Computed values

formula & symmetry & functional & remark & result \\
\hline
tetragonal RbAg$_{2}$CuS$_{2}$ & No. 139 & r²SCAN & - & harmonic average of the effective mass of holes over crystal directions 0.791 m0 \\
monoclinic AgHgPO$_{4}$ & No. 7 & r2SCAN+D3(BJ)-ATM & doubtful & harmonic average of the effective mass of holes over crystal directions 3.144 m0 \\
KRbLaYTe3S & Pm & r²SCAN & - & harmonic average of the effective mass of holes over crystal directions 0.516 m0; highest Γ-point phonon frequency of the simulation cell 206.8 cm⁻¹; alloy formation enthalpy from the P2/m parent compounds KRbLaYTe$_{4}$ and KRbLaYS$_{4}$ 13.50 meV atom⁻¹ \\
BeCd6SeTe6 & R3m & PBEsol & - & harmonic average of the effective mass of holes over crystal directions 0.202 m0 \\